Calculated properties

crystal, space group, method, G [GPa], E [GPa]
KAg₂Cl₃, Immm, r²SCAN+rVV10, 9, 24
FeBe₃, Pm-3m, r²SCAN, 114, 275
ZrTi₂N, Cmmm, r²SCAN, 96, 238
spinel MgRh₂O₄, -, r²SCAN, 58, 157
ZnIn₂SnSb₄, I-42m, r²SCAN+rVV10, 24, 63
kolbeckite (ScPO₄·2H₂O), -, r²SCAN+rVV10, 29, 74
V₃MoO₆, R3, r²SCAN+U+rVV10, 60, 166
HfNi₂B₂, C2/c, r²SCAN, 117, 300